Calculated properties

According to RPBE, Mo (Im-3m) (remark: not checked against measurements) has a Mo Frenkel pair formation energy (defects far apart) of 10.02 eV.